Calculated properties

| compound | case | functional | remark | net Ir GPC at 200 °C [atoms/nm²] | net Ir GPC at 300 °C [atoms/nm²] |
|---|---|---|---|---|---|
| thermal ALD of Ir on Ir(211) from Ir(C2H4)2Cp, then O2, then H2 | doses: 10 Pa for 2 s then 100 Pa for 10 s then 100 Pa for 10 s, with 5 s purges | a mean-field microkinetic model on rev-vdW-DF2 (worse than guessing on published processes) | this model missed its lab check; every site acts as a step edge in the model; the precursor already loosens a ligand as it lands; the model has no sink for the precursor's carbon, so any that stays limits growth; by-products leave only because the model's crowding weakens their binding; self-limited growth | 8.8 | 8.6 |